Relaxed structures from a DFT study of the reaction O-AlH2(NMe3)* + H2O → O-AlH(OH)(NMe3)* + H2 (co-reactant's ligand exchange; following O-H* + AlH3(NMe3) → O-AlH2(NMe3)* + H2; the grafted Al is bonded to one O and one OH of the surface) on hydroxylated α-Al2O3(0001), with 15.3 bridging OH per nm²

They can include metastable forms, forms that only their symmetry keeps from distorting, and reference structures, such as a clean host or a free molecule. Many lattices were held, and may come from another functional. Learned potentials proposed many of the starting structures, and made any amorphous part.

A slab (50 Al, 3 C, 31 H, 1 N and 84 O atoms), relaxed in r2SCAN+rVV10 with the first 35 atoms held:
169
Lattice="12.5758 0 0 -6.2879 10.891 0 0 0 25" pbc="T T F"
Al 0.001 0 6
Al 8.085 1.556 6
Al 3.594 3.112 6
Al -0.897 4.668 6
Al 7.187 6.224 6
Al 2.696 7.78 6
Al -1.796 9.335 6
O 11.002 0.59 6.137
O 1.299 1.069 6.137
O 3.871 1.453 6.137
O 6.511 2.146 6.137
O 9.383 2.625 6.137
O -0.621 3.009 6.137
O 2.019 3.702 6.137
O 4.892 4.181 6.137
O 7.464 4.565 6.137
O -2.472 5.258 6.137
O 0.401 5.737 6.137
O 2.972 6.121 6.137
O 5.612 6.814 6.137
O -4.091 7.293 6.137
O -1.519 7.677 6.137
O 1.121 8.369 6.137
O 3.994 8.848 6.137
O 6.565 9.233 6.137
O -3.37 9.925 6.137
O -0.498 10.404 6.137
O 2.074 10.789 6.137
Al 5.391 1.038 7.002
Al 0.899 2.594 7.002
Al 8.984 4.149 7.002
Al 4.492 5.705 7.002
Al 0.001 7.261 7.002
Al -4.49 8.817 7.002
Al 3.594 10.373 7.002
Al 2.695 0.517 7.278
Al 10.779 2.073 7.28
Al 6.291 3.631 7.278
Al 1.796 5.192 7.277
Al -2.695 6.744 7.277
Al 5.389 8.298 7.281
Al 0.9 9.854 7.28
O 4.272 0.071 8.281
O 6.786 0.561 8.277
O 9.6 0.931 8.278
O -0.214 1.622 8.283
O 2.295 2.115 8.279
O 5.106 2.486 8.279
O 7.872 3.176 8.281
O 10.385 3.667 8.279
O 0.614 4.041 8.278
O 3.379 4.731 8.27
O 5.893 5.223 8.274
O 8.704 5.596 8.277
O -1.118 6.292 8.275
O 1.396 6.787 8.276
O 4.212 7.155 8.272
O 6.975 7.844 8.277
O -3.094 8.341 8.274
O -0.286 8.715 8.276
O 2.477 9.402 8.281
O 4.99 9.893 8.276
O -4.776 10.268 8.28
Al 3.594 3.116 9.133
Al -0.901 4.669 9.147
Al 7.192 6.22 9.148
Al -1.799 9.337 9.148
Al 8.09 1.55 9.152
Al 2.701 7.783 9.173
Al 6.284 10.885 9.153
Al 5.388 1.04 9.608
Al 0.897 2.587 9.601
Al 8.986 4.145 9.611
Al 4.501 5.712 9.594
Al -0.006 7.275 9.598
Al -4.498 8.812 9.609
Al 3.589 10.359 9.617
O 0.202 5.628 10.437
O 2.971 6.34 10.418
O 8.359 0.124 10.46
O 11.185 0.471 10.467
O 1.103 0.961 10.474
O 3.852 1.681 10.466
O 6.694 2.035 10.467
O 9.205 2.518 10.47
O -0.603 3.22 10.483
O 2.202 3.607 10.46
O 4.707 4.073 10.455
O 7.468 4.785 10.462
O -2.277 5.13 10.47
O 5.81 6.694 10.45
O 8.312 7.182 10.459
O -1.521 7.908 10.456
O 1.295 8.247 10.476
O 3.793 8.733 10.468
O 6.555 9.444 10.462
O -3.191 9.814 10.462
O -0.689 10.306 10.46
Al 1.79 5.253 11.299
Al 2.679 0.512 11.385
Al 10.787 2.063 11.395
Al 6.298 3.627 11.39
Al -2.674 6.736 11.38
Al 5.366 8.268 11.403
Al 0.905 9.852 11.381
Al 8.067 1.577 11.722
Al 3.587 3.126 11.68
Al -0.879 4.669 11.721
Al 7.18 6.242 11.71
Al -1.822 9.37 11.714
Al 6.241 10.852 11.72
Al 2.623 7.749 11.799
H 4.028 5.277 12.533
O 4.22 7.311 12.518
O 4.04 0.01 12.614
O 6.942 0.448 12.609
O 9.607 1.11 12.567
O 2.366 2.081 12.588
O 5.097 2.654 12.563
O 7.658 3.1 12.625
O -1.979 3.544 12.632
O 0.708 4.315 12.637
O 3.247 4.683 12.586
O 6.029 5.117 12.579
O 8.725 5.763 12.566
O -1.273 6.213 12.586
H -0.486 6.794 12.584
O 6.774 7.753 12.616
O -2.93 8.219 12.606
H 7.523 8.372 12.635
O -0.285 8.907 12.565
O 2.252 9.315 12.633
O 5.111 9.746 12.597
O -4.77 10.446 12.558
H 4.787 0.634 12.654
O -0.444 1.467 12.661
H 0.412 1.908 12.717
H 1.07 3.419 12.721
H 8.397 3.731 12.661
O 1.61 6.554 12.656
H 3.042 9.885 12.652
H 7.361 0.156 13.423
H -2.526 7.946 13.434
H -0.121 9.237 13.449
H 9.773 1.347 13.48
H 2.638 1.944 13.504
H 5.238 2.902 13.478
H -1.576 3.254 13.455
H 6.328 4.88 13.46
H 8.851 6.055 13.47
H 4.267 7.187 13.477
H 5.408 9.43 13.454
H -4.57 10.602 13.481
Al 2.114 5.424 14.027
H -0.32 7.517 14.527
H -1.041 5.314 14.653
H 2.123 3.96 14.807
H 3.32 6.302 14.754
H 1.215 8.042 15.242
C 0.323 7.43 15.399
N 0.725 6.024 15.542
H -0.136 4.121 15.63
C -0.468 5.16 15.568
H -0.215 7.773 16.295
H -1.091 5.398 16.442
C 1.449 5.86 16.816
H 2.31 6.527 16.827
H 1.802 4.83 16.885
H 0.781 6.089 17.657

A slab (50 Al, 3 C, 33 H, 1 N and 85 O atoms), relaxed in r2SCAN+rVV10 with the first 35 atoms held:
172
Lattice="12.5758 0 0 -6.2879 10.891 0 0 0 25" pbc="T T F"
Al 0.001 0 6
Al 8.085 1.556 6
Al 3.594 3.112 6
Al -0.897 4.668 6
Al 7.187 6.224 6
Al 2.696 7.78 6
Al -1.796 9.335 6
O 11.002 0.59 6.137
O 1.299 1.069 6.137
O 3.871 1.453 6.137
O 6.511 2.146 6.137
O 9.383 2.625 6.137
O -0.621 3.009 6.137
O 2.019 3.702 6.137
O 4.892 4.181 6.137
O 7.464 4.565 6.137
O -2.472 5.258 6.137
O 0.401 5.737 6.137
O 2.972 6.121 6.137
O 5.612 6.814 6.137
O -4.091 7.293 6.137
O -1.519 7.677 6.137
O 1.121 8.369 6.137
O 3.994 8.848 6.137
O 6.565 9.233 6.137
O -3.37 9.925 6.137
O -0.498 10.404 6.137
O 2.074 10.788 6.137
Al 5.39 1.038 7.002
Al 0.899 2.594 7.002
Al 8.984 4.149 7.002
Al 4.492 5.705 7.002
Al 0.001 7.261 7.002
Al -4.49 8.817 7.002
Al 3.594 10.373 7.002
Al 2.694 0.517 7.278
Al 10.779 2.073 7.279
Al 6.291 3.631 7.277
Al 1.797 5.19 7.277
Al -2.695 6.744 7.277
Al 5.389 8.298 7.281
Al 0.901 9.853 7.28
O 4.274 0.069 8.278
O 6.788 0.561 8.276
O 9.601 0.932 8.28
O -0.217 1.622 8.281
O 2.295 2.115 8.274
O 5.109 2.488 8.275
O 7.871 3.177 8.282
O 10.381 3.667 8.278
O 0.613 4.041 8.278
O 3.38 4.731 8.271
O 5.893 5.224 8.276
O 8.702 5.598 8.277
O -1.118 6.29 8.275
O 1.397 6.786 8.278
O 4.211 7.155 8.275
O 6.974 7.846 8.278
O -3.093 8.34 8.275
O -0.285 8.713 8.276
O 2.477 9.402 8.284
O 4.991 9.894 8.281
O -4.775 10.265 8.276
Al 3.595 3.11 9.132
Al -0.904 4.665 9.143
Al 7.192 6.224 9.149
Al -1.799 9.337 9.147
Al 8.091 1.551 9.151
Al 2.702 7.785 9.176
Al -6.287 10.887 9.153
Al 5.39 1.038 9.604
Al 0.891 2.582 9.606
Al 8.983 4.147 9.611
Al 4.503 5.712 9.596
Al -0.007 7.271 9.596
Al -4.498 8.817 9.611
Al 3.594 10.363 9.622
O 1.111 0.952 10.45
O 0.201 5.622 10.434
O 2.972 6.334 10.426
O 8.361 0.123 10.464
O 11.186 0.482 10.479
O 3.863 1.677 10.451
O 6.696 2.037 10.463
O 9.2 2.521 10.474
O -0.616 3.228 10.477
O 2.204 3.599 10.456
O 4.706 4.076 10.46
O 7.468 4.79 10.463
O -2.283 5.137 10.468
O 5.807 6.702 10.454
O 8.308 7.186 10.459
O -1.521 7.906 10.455
O 1.294 8.239 10.481
O 3.791 8.734 10.473
O 6.558 9.45 10.467
O -3.193 9.815 10.467
O -0.684 10.303 10.456
Al 1.788 5.226 11.278
Al 2.68 0.519 11.395
Al 10.774 2.067 11.413
Al 6.299 3.635 11.385
Al -2.68 6.738 11.379
Al 5.364 8.286 11.405
Al 0.907 9.847 11.38
Al 8.052 1.579 11.718
Al 3.6 3.106 11.683
Al -0.884 4.672 11.711
Al 7.172 6.253 11.711
Al -1.823 9.367 11.709
Al 6.268 10.885 11.717
Al 2.612 7.728 11.803
O 4.214 7.317 12.529
O 6.942 0.44 12.614
H 4.802 0.623 12.647
O 9.578 1.122 12.592
O -0.41 1.532 12.57
O 2.425 2.047 12.56
O 5.123 2.652 12.552
O 7.658 3.107 12.624
H 0.899 3.303 12.635
O -2.01 3.569 12.626
H 8.402 3.734 12.649
O 0.7 4.262 12.643
O 3.236 4.648 12.612
O 6.025 5.124 12.584
H 4.014 5.248 12.582
O 8.714 5.774 12.574
O -1.273 6.213 12.583
O 1.592 6.516 12.642
H -0.49 6.798 12.572
O 6.768 7.763 12.623
O -2.93 8.216 12.602
O -0.286 8.903 12.571
O 2.248 9.299 12.639
O 5.128 9.769 12.606
O -4.773 10.457 12.591
O -2.231 10.889 12.614
H 7.509 8.392 12.653
H 3.045 9.858 12.663
H 7.389 0.143 13.413
H -2.524 7.955 13.433
H -0.152 9.294 13.436
H 5.46 9.43 13.442
H 9.685 1.422 13.495
H -0.215 1.621 13.514
H 2.65 1.833 13.47
H 5.271 2.879 13.471
H -1.659 3.357 13.494
H 6.351 4.87 13.452
H 8.822 6.106 13.467
H 4.29 7.206 13.483
H -4.646 10.78 13.487
Al 2.041 5.346 13.982
H -0.208 7.556 14.481
H -1.142 5.419 14.605
H 2.049 3.883 14.839
H 3.234 6.173 14.782
O 0.844 1.814 15.02
H 1.337 2.702 14.963
H 1.332 7.943 15.261
C 0.387 7.406 15.378
C -0.6 5.215 15.53
N 0.666 5.968 15.52
H -0.374 4.148 15.6
H 0.745 1.641 15.961
H -0.154 7.783 16.258
H -1.214 5.509 16.394
C 1.353 5.751 16.806
H 2.282 6.319 16.813
H 1.593 4.692 16.908
H 0.705 6.07 17.633

A slab (50 Al, 3 C, 33 H, 1 N and 85 O atoms), relaxed in r2SCAN+rVV10 with the first 35 atoms held:
172
Lattice="12.5758 0 0 -6.2879 10.891 0 0 0 25" pbc="T T F"
Al 0.001 0 6
Al 8.085 1.556 6
Al 3.594 3.112 6
Al -0.897 4.668 6
Al 7.187 6.224 6
Al 2.696 7.78 6
Al -1.796 9.335 6
O 11.002 0.59 6.137
O 1.299 1.069 6.137
O 3.871 1.453 6.137
O 6.511 2.146 6.137
O 9.383 2.625 6.137
O -0.621 3.009 6.137
O 2.019 3.702 6.137
O 4.892 4.181 6.137
O 7.464 4.565 6.137
O -2.472 5.258 6.137
O 0.401 5.737 6.137
O 2.972 6.121 6.137
O 5.612 6.814 6.137
O -4.091 7.293 6.137
O -1.519 7.677 6.137
O 1.121 8.369 6.137
O 3.994 8.848 6.137
O 6.565 9.233 6.137
O -3.37 9.925 6.137
O -0.498 10.404 6.137
O 2.074 10.788 6.137
Al 5.39 1.038 7.002
Al 0.899 2.594 7.002
Al 8.984 4.149 7.002
Al 4.492 5.705 7.002
Al 0.001 7.261 7.002
Al -4.49 8.817 7.002
Al 3.594 10.373 7.002
Al 2.694 0.517 7.28
Al 10.779 2.071 7.28
Al 6.291 3.629 7.278
Al 1.798 5.188 7.273
Al -2.696 6.744 7.277
Al 5.391 8.299 7.281
Al 0.899 9.856 7.279
O 4.274 0.069 8.278
O 6.787 0.56 8.276
O 9.599 0.932 8.28
O -0.219 1.623 8.282
O 2.294 2.115 8.274
O 5.109 2.49 8.277
O 7.872 3.177 8.283
O 10.381 3.665 8.279
O 0.611 4.043 8.274
O 3.382 4.733 8.272
O 5.894 5.224 8.278
O 8.704 5.596 8.279
O -1.117 6.291 8.274
O 1.398 6.785 8.279
O 4.214 7.157 8.272
O 6.973 7.844 8.278
O -3.094 8.338 8.276
O -0.287 8.713 8.276
O 2.478 9.404 8.279
O 4.99 9.894 8.283
O -4.777 10.263 8.275
Al 3.596 3.109 9.139
Al -0.905 4.663 9.134
Al 8.088 1.55 9.155
Al 7.197 6.224 9.151
Al 2.706 7.791 9.159
Al -1.805 9.341 9.15
Al -6.286 10.886 9.161
Al 5.385 1.038 9.611
Al 0.893 2.571 9.606
Al 8.979 4.14 9.614
Al 4.514 5.704 9.592
Al -0.012 7.282 9.589
Al -4.498 8.82 9.614
Al 3.593 10.371 9.621
O 1.102 0.942 10.447
O 2.2 3.616 10.435
O 0.195 5.624 10.427
O 2.99 6.346 10.42
O 8.357 0.12 10.462
O 11.185 0.48 10.481
O 3.856 1.675 10.45
O 6.696 2.035 10.464
O 9.203 2.517 10.476
O -0.602 3.234 10.488
O 4.694 4.078 10.474
O 7.464 4.788 10.466
O -2.284 5.136 10.466
O 5.806 6.699 10.457
O 8.304 7.183 10.461
O -1.522 7.902 10.455
O 1.299 8.246 10.468
O 3.792 8.736 10.471
O 6.557 9.446 10.47
O -3.193 9.814 10.47
O -0.684 10.297 10.458
Al 1.797 5.24 11.197
Al 2.671 0.522 11.428
Al 10.786 2.061 11.425
Al 6.29 3.631 11.394
Al -2.689 6.739 11.377
Al 5.372 8.284 11.394
Al 0.902 9.848 11.382
Al 12.546 0.003 11.734
Al 8.053 1.579 11.724
Al 3.582 3.078 11.702
Al -0.898 4.677 11.701
Al 7.168 6.244 11.717
Al -1.822 9.364 11.712
Al 2.629 7.752 11.773
O 2.428 2.022 12.528
O 5.125 2.654 12.543
O 4.21 7.288 12.535
O 6.939 0.433 12.612
O 9.577 1.107 12.577
O -0.453 1.497 12.628
O 7.658 3.105 12.627
H 0.918 3.314 12.642
O -2.002 3.564 12.618
O 3.183 4.618 12.644
O 6.022 5.119 12.597
O 8.714 5.768 12.575
O -1.271 6.214 12.582
O 1.569 6.549 12.582
H -0.519 6.838 12.558
O 6.761 7.754 12.628
O -2.935 8.21 12.596
O -0.282 8.876 12.572
O 2.253 9.298 12.639
O 5.119 9.747 12.6
O -4.785 10.443 12.603
O -2.233 10.862 12.622
H 4.774 0.62 12.682
H 8.407 3.725 12.654
O 0.717 4.273 12.671
H 3.971 5.208 12.677
H 7.497 8.391 12.661
H 3.037 9.876 12.655
H 7.373 0.147 13.421
H 6.367 4.832 13.447
H -2.547 7.962 13.439
H -0.139 9.237 13.449
H 5.484 9.451 13.439
H 9.767 1.315 13.491
H 0.04 1.769 13.46
H 2.042 2.031 13.477
H 5.251 2.795 13.481
H -1.638 3.296 13.465
H 8.823 6.098 13.468
H 4.362 7.372 13.477
H -4.62 10.805 13.479
Al 1.861 5.337 13.827
H -1.344 5.156 14.492
O 1.086 2.275 14.61
H -0.31 7.264 14.735
H 2.997 5.765 14.893
H -0.565 3.693 15.207
H 3.621 2.524 15.3
C -0.786 4.756 15.337
H 1.199 1.692 15.367
N 0.511 5.46 15.433
C 0.273 6.911 15.586
H 1.233 7.434 15.604
H 4.253 2.567 15.701
H -1.355 4.91 16.264
H 1.404 3.892 16.499
H -0.269 7.107 16.519
C 1.195 4.953 16.647
H 2.129 5.491 16.791
H 0.538 5.091 17.514

A slab (50 Al, 3 C, 33 H, 1 N and 85 O atoms), relaxed in r2SCAN+rVV10 with the first 35 atoms held:
172
Lattice="12.5758 0 0 -6.2879 10.891 0 0 0 25" pbc="T T F"
Al 0.001 0 6
Al 8.085 1.556 6
Al 3.594 3.112 6
Al -0.897 4.668 6
Al 7.187 6.224 6
Al 2.696 7.78 6
Al -1.796 9.335 6
O 11.002 0.59 6.137
O 1.299 1.069 6.137
O 3.871 1.453 6.137
O 6.511 2.146 6.137
O 9.383 2.625 6.137
O -0.621 3.009 6.137
O 2.019 3.702 6.137
O 4.892 4.181 6.137
O 7.464 4.565 6.137
O -2.472 5.258 6.137
O 0.401 5.737 6.137
O 2.972 6.121 6.137
O 5.612 6.814 6.137
O -4.091 7.293 6.137
O -1.519 7.677 6.137
O 1.121 8.369 6.137
O 3.994 8.848 6.137
O 6.565 9.233 6.137
O -3.37 9.925 6.137
O -0.498 10.404 6.137
O 2.074 10.788 6.137
Al 5.39 1.038 7.002
Al 0.899 2.594 7.002
Al 8.984 4.149 7.002
Al 4.492 5.705 7.002
Al 0.001 7.261 7.002
Al -4.49 8.817 7.002
Al 3.594 10.373 7.002
Al 2.694 0.516 7.279
Al 10.779 2.072 7.28
Al 6.291 3.63 7.277
Al 1.797 5.192 7.275
Al -2.695 6.744 7.277
Al 5.39 8.297 7.281
Al 0.9 9.854 7.28
O 4.272 0.071 8.282
O 6.785 0.56 8.277
O 9.599 0.931 8.278
O -0.215 1.621 8.283
O 2.294 2.113 8.276
O 5.105 2.486 8.278
O 7.871 3.175 8.282
O 10.385 3.665 8.281
O 0.611 4.041 8.274
O 3.38 4.733 8.265
O 5.895 5.224 8.273
O 8.705 5.596 8.278
O -1.118 6.292 8.275
O 1.396 6.788 8.278
O 4.213 7.156 8.273
O 6.975 7.845 8.278
O -3.093 8.342 8.276
O -0.286 8.715 8.277
O 2.477 9.401 8.284
O 4.99 9.892 8.278
O -4.777 10.268 8.28
Al 3.593 3.117 9.128
Al -0.901 4.669 9.142
Al 7.195 6.221 9.149
Al 8.088 1.549 9.153
Al 2.704 7.785 9.177
Al -1.801 9.339 9.152
Al 6.285 10.884 9.154
Al 5.384 1.04 9.611
Al 0.898 2.581 9.598
Al 8.985 4.144 9.612
Al 4.506 5.711 9.59
Al -0.008 7.277 9.596
Al -4.496 8.815 9.613
Al 3.588 10.358 9.619
O 2.2 3.617 10.435
O 4.708 4.071 10.447
O 0.202 5.625 10.431
O 2.979 6.345 10.416
O 8.358 0.121 10.462
O 11.184 0.47 10.468
O 1.101 0.959 10.475
O 3.845 1.677 10.466
O 6.693 2.034 10.467
O 9.204 2.518 10.471
O -0.596 3.22 10.489
O 7.47 4.785 10.462
O -2.276 5.129 10.469
O 5.81 6.694 10.452
O 8.311 7.182 10.461
O -1.521 7.908 10.456
O 1.293 8.242 10.483
O 3.792 8.733 10.474
O 6.556 9.442 10.467
O -3.195 9.817 10.471
O -0.689 10.305 10.462
Al 1.797 5.253 11.267
Al 2.672 0.518 11.417
Al 10.786 2.061 11.396
Al 6.295 3.627 11.389
Al -2.674 6.737 11.379
Al 5.363 8.266 11.403
Al 0.905 9.85 11.386
Al 8.064 1.577 11.724
Al 3.585 3.114 11.67
Al -0.878 4.669 11.714
Al 7.181 6.241 11.711
Al -1.824 9.374 11.716
Al 6.24 10.852 11.719
Al 2.611 7.734 11.812
H 3.998 5.292 12.534
O 4.215 7.295 12.528
O 4.039 0.005 12.62
O 6.947 0.443 12.614
O 9.605 1.109 12.565
O 2.349 2.1 12.57
O 5.099 2.654 12.554
O 7.658 3.099 12.626
H 1.067 3.382 12.611
O -1.973 3.545 12.63
O 0.723 4.295 12.65
O 3.236 4.673 12.558
O 6.031 5.116 12.578
O 8.726 5.764 12.57
O -1.264 6.212 12.577
H -0.478 6.794 12.566
O 6.769 7.75 12.622
O -2.928 8.216 12.605
H 7.513 8.375 12.649
O -0.287 8.905 12.573
O 2.251 9.305 12.642
O 5.11 9.741 12.599
O -4.78 10.449 12.581
H 4.77 0.645 12.674
O -0.456 1.458 12.668
H 8.397 3.731 12.66
O 1.601 6.524 12.653
H 3.045 9.869 12.655
H 0.401 1.893 12.759
H 7.371 0.152 13.427
H -2.522 7.95 13.435
H 5.443 9.442 13.449
H 9.779 1.33 13.48
H 2.43 2.286 13.538
H 5.218 2.904 13.472
H -1.572 3.245 13.452
H 6.338 4.86 13.452
H 8.841 6.074 13.469
H 4.303 7.217 13.484
H -0.136 9.255 13.452
H -4.592 10.706 13.486
Al 2.021 5.269 13.972
H -0.262 7.43 14.466
H -1.173 5.268 14.559
O 2.116 3.59 14.752
H 3.208 6.077 14.809
H 5.01 4.44 15.291
H 1.24 7.832 15.312
C 0.306 7.269 15.378
H 2.77 3.563 15.453
H 5.528 3.944 15.512
H -0.345 3.983 15.493
C -0.621 5.04 15.47
N 0.621 5.836 15.494
H -0.274 7.607 16.249
H -1.242 5.276 16.346
C 1.276 5.616 16.799
H 2.233 6.138 16.812
H 1.443 4.549 16.937
H 0.63 5.992 17.603

A slab (50 Al, 3 C, 33 H, 1 N and 85 O atoms), relaxed in r2SCAN+rVV10 with the first 35 atoms held:
172
Lattice="12.5758 0 0 -6.2879 10.891 0 0 0 25" pbc="T T F"
Al 0.001 0 6
Al 8.085 1.556 6
Al 3.594 3.112 6
Al -0.897 4.668 6
Al 7.187 6.224 6
Al 2.696 7.78 6
Al -1.796 9.335 6
O 11.002 0.59 6.137
O 1.299 1.069 6.137
O 3.871 1.453 6.137
O 6.511 2.146 6.137
O 9.383 2.625 6.137
O -0.621 3.009 6.137
O 2.019 3.702 6.137
O 4.892 4.181 6.137
O 7.464 4.565 6.137
O -2.472 5.258 6.137
O 0.401 5.737 6.137
O 2.972 6.121 6.137
O 5.612 6.814 6.137
O -4.091 7.293 6.137
O -1.519 7.677 6.137
O 1.121 8.369 6.137
O 3.994 8.848 6.137
O 6.565 9.233 6.137
O -3.37 9.925 6.137
O -0.498 10.404 6.137
O 2.074 10.788 6.137
Al 5.39 1.038 7.002
Al 0.899 2.594 7.002
Al 8.984 4.149 7.002
Al 4.492 5.705 7.002
Al 0.001 7.261 7.002
Al -4.49 8.817 7.002
Al 3.594 10.373 7.002
Al 2.695 0.519 7.278
Al 10.779 2.074 7.278
Al 6.29 3.631 7.278
Al 1.797 5.189 7.28
Al -2.695 6.742 7.277
Al 5.389 8.298 7.281
Al 0.901 9.854 7.279
O 4.277 0.067 8.279
O 6.788 0.559 8.276
O 9.6 0.93 8.276
O -0.213 1.622 8.276
O 2.297 2.117 8.279
O 5.108 2.489 8.279
O 7.867 3.178 8.278
O 10.378 3.67 8.271
O 0.617 4.045 8.281
O 3.379 4.733 8.278
O 5.888 5.223 8.276
O 8.697 5.6 8.274
O -1.114 6.29 8.276
O 1.398 6.784 8.281
O 4.207 7.153 8.28
O 6.973 7.848 8.276
O -3.091 8.339 8.275
O -0.281 8.711 8.279
O 2.476 9.399 8.284
O 4.991 9.893 8.278
O -4.772 10.269 8.277
Al 0.001 0.001 9.146
Al 8.09 1.553 9.149
Al 3.596 3.113 9.143
Al -0.904 4.665 9.147
Al 7.186 6.224 9.146
Al -1.793 9.333 9.145
Al 2.698 7.779 9.172
Al 5.393 1.035 9.604
Al 0.896 2.599 9.607
Al 8.978 4.15 9.605
Al 4.491 5.71 9.606
Al -0.002 7.261 9.604
Al -4.492 8.816 9.604
Al 3.593 10.365 9.614
O -0.636 3.225 10.442
O 5.806 6.705 10.448
O 8.362 0.122 10.461
O 11.188 0.481 10.468
O 1.118 0.967 10.463
O 3.869 1.672 10.457
O 6.695 2.031 10.463
O 9.19 2.516 10.453
O 2.217 3.597 10.472
O 4.7 4.077 10.475
O 7.46 4.79 10.46
O -2.288 5.147 10.452
O 0.205 5.633 10.459
O 2.963 6.327 10.461
O 8.304 7.187 10.456
O -1.516 7.901 10.461
O 1.298 8.236 10.491
O 3.798 8.733 10.464
O 6.566 9.461 10.454
O -3.181 9.81 10.459
O -0.678 10.298 10.46
Al 2.701 0.507 11.381
Al 10.767 2.078 11.385
Al 6.297 3.626 11.38
Al 1.772 5.208 11.367
Al -2.689 6.734 11.379
Al 5.388 8.308 11.384
Al 0.912 9.848 11.379
Al 12.566 0.011 11.709
Al 8.066 1.578 11.719
Al 3.575 3.101 11.704
Al -0.92 4.669 11.718
Al 7.166 6.253 11.706
Al -1.812 9.347 11.706
Al 2.655 7.749 11.776
O 0.64 4.173 12.497
O 4.254 7.373 12.524
O 6.95 0.44 12.616
H 4.828 0.6 12.632
O 9.604 1.124 12.585
O -0.377 1.556 12.605
O 2.454 1.997 12.608
H 0.364 2.193 12.554
O 5.12 2.647 12.554
O 7.655 3.106 12.615
O 10.516 3.56 12.568
H 8.41 3.721 12.635
H 4.108 5.147 12.57
O 6.009 5.127 12.581
O 8.701 5.77 12.561
O -1.312 6.199 12.612
H -0.542 6.794 12.625
O 6.772 7.771 12.613
O -2.932 8.216 12.604
H 7.528 8.383 12.641
O -0.276 8.897 12.594
O 2.276 9.323 12.609
O 5.14 9.807 12.592
H 3.059 9.904 12.627
O -4.755 10.43 12.553
O -2.212 10.871 12.619
O 3.264 4.648 12.68
O 1.683 6.565 12.734
H 7.395 0.154 13.42
H 2.839 1.716 13.442
H 4.48 7.167 13.437
H -2.523 7.925 13.424
H -0.197 9.342 13.441
H 5.445 9.477 13.441
H 9.72 1.412 13.496
H 5.305 2.86 13.469
H -1.868 3.342 13.493
H 0.819 4.224 13.457
H 6.333 4.88 13.452
H 8.851 6.042 13.467
H -4.581 10.648 13.469
Al 2.412 5.726 14.135
H -0.875 1.81 14.168
H -0.136 7.5 14.532
H 1.945 8.724 14.677
H 1.59 4.462 14.78
H 3.854 6.087 14.8
O 11.175 2.15 14.942
H -0.35 5.988 15.419
C 0.064 6.997 15.476
H -0.758 2.516 15.556
N 1.518 6.919 15.672
C 2.095 8.274 15.661
H 3.169 8.201 15.846
H -0.411 7.542 16.305
H 1.636 8.895 16.444
H 1.339 5.288 16.981
C 1.805 6.274 16.961
H 2.885 6.159 17.071
H 1.415 6.882 17.789
